DFT results

r2SCAN meta-GGA run on Sn2P2S6 (011) (P21/c), outermost layer SnS, subsurface 2 S finished: azimuthally averaged tensile surface stress = 0.0 N/m
r2SCAN meta-GGA run on V2C (Pnma), (101) surface, ending in V over V and V finished: azimuthally averaged tensile surface stress = 1.4 N/m
r2SCAN meta-GGA run on AgCaBa (010) (P21/c), outermost layer Ag, subsurface Ba finished: azimuthally averaged tensile surface stress = 0.0 N/m
r2SCAN meta-GGA run on Ti4AlN3 (10-10) (P63/mmc), outermost layer a half layer of Ti4N2, subsurface AlTi2N2 finished: azimuthally averaged tensile surface stress = 1.1 N/m
r2SCAN meta-GGA run on β-TiAl2O5 (011), outermost layer O, subsurface TiO finished: azimuthally averaged tensile surface stress = 1.9 N/m
r2SCAN meta-GGA run on GaPtLa (001) (Pnma), outermost layer Ga, subsurface Pt finished: azimuthally averaged tensile surface stress = 1.0 N/m
r2SCAN meta-GGA run on NiAs-type PtSn (P63/mmc), (0001) surface, ending in half a plane of Pt over Sn finished: azimuthally averaged tensile surface stress = 1.6 N/m
r2SCAN meta-GGA run on Pt2NdB (10-11) (P6222), outermost layer a half layer of Nd, subsurface NdPt finished: azimuthally averaged tensile surface stress = 1.8 N/m
r2SCAN+rVV10 run on Ge2Te2S (150) (Cmc21), outermost layer Ge2TeS, subsurface 2 Te finished: azimuthally averaged tensile surface stress = 0.1 N/m
r2SCAN meta-GGA run on Ti2OF5 (I4/mmm), (110) surface, ending in half a plane of F over Ti2OF3 finished: azimuthally averaged tensile surface stress = 1.2 N/m
r2SCAN+rVV10 run on CuRb2Br2Cl2 (100) (Cmce), outermost layer Br, subsurface Rb finished: azimuthally averaged tensile surface stress = 0.1 N/m
r2SCAN meta-GGA run on Heusler SnPd2Dy (111), outermost layer a half layer of Sn, subsurface Pd finished: azimuthally averaged tensile surface stress = 1.1 N/m